Fe₂K₃O₄ (Fdd2, orthorhombic), at 300 K by r²SCAN+U → frequency below which heat is carried (50%) 58 cm-1, frequency below which heat is carried (90%) 155 cm-1
Ca2SeS (R-3m), at 600 K by r²SCAN → frequency below which heat is carried (50%) 86 cm-1, frequency below which heat is carried (90%) 169 cm-1
Cr₅NiS₈ (P2/m, monoclinic), at 600 K by r²SCAN → frequency below which heat is carried (50%) 72 cm-1, frequency below which heat is carried (90%) 174 cm-1
Pr₄Si₃S₁₂ (R3c, rhombohedral), at 300 K by r²SCAN → frequency below which heat is carried (50%) 41 cm-1, frequency below which heat is carried (90%) 123 cm-1
MnCsS₃ (P1̄, triclinic), at 300 K by r²SCAN+rVV10 → frequency below which heat is carried (50%) 31 cm-1, frequency below which heat is carried (90%) 172 cm-1
icosahedral boron arsenide (B₆As), at 300 K by r²SCAN → frequency below which heat is carried (50%) 115 cm-1, frequency below which heat is carried (90%) 266 cm-1
In4Sb2S9 (P-3c1), at 300 K by r²SCAN → frequency below which heat is carried (50%) 32 cm-1, frequency below which heat is carried (90%) 124 cm-1
ordered Ga₀.₈₇₅Al₀.₁₂₅As (F4̄3m, cubic), at 300 K by r²SCAN → frequency below which heat is carried (50%) 52 cm-1, frequency below which heat is carried (90%) 110 cm-1